First-principles data

We ran HSE06 on interstitial Hf in diamond cubic Si (space group Fd-3m) (charge +2, spin 1, about C3v symmetry, nucleus: Si with 4 Si at 2.33 to 2.52 Å and 1 Hf at 2.52 Å, 2.52 Å from the atom with the most spin, mean of 3 alike) (remark: the ground state is unsure) and found that its net unpaired spin inside the atomic Voronoi polyhedron is 0.048 electrons, its atomic s spin population ρ$_{s}$ (PAW sphere) is 0.002 electrons, its p-projected spin magnetization within the atom's PAW sphere is -0.007 electrons and its d contribution to the site's PAW-sphere spin magnetisation is 0.013 electrons.